According to MACE-MPA-0 (machine-learned potential), La$_{2}$FeAlO$_{6}$ [R$\bar{3}$] (under biaxial strain of +0.5% in the (0001) plane) has an energy relative to the unstrained cell of 0.643 meV/atom and a mean in-plane stress, positive in tension of 1.717 GPa. According to PET-OMat-S (machine-learned potential), RuCoNiSi$_{6}$ [P3m1] (under biaxial strain of +2% in the (0001) plane) has an energy relative to the unstrained cell of 5.902 meV/atom and a mean in-plane stress, positive in tension of 3.713 GPa. At the PBE+D3(BJ) level, Mo4S3Se3Te2 [Pm] (-1% biaxial strain in the (001) plane) shows an energy relative to the unstrained cell of 2.931 meV/atom and a mean in-plane stress, positive in tension of -2.263 GPa. At the PET-OMat-S (machine-learned potential) level, VW$_{3}$Ge$_{2}$Si$_{6}$ [Cm] ((100) biaxial strain, ε$_{∥}$ = +2%, ε$_{⊥}$ = 0) shows an energy relative to the unstrained cell of 15.18 meV/atom and a mean in-plane stress, positive in tension of 8.329 GPa.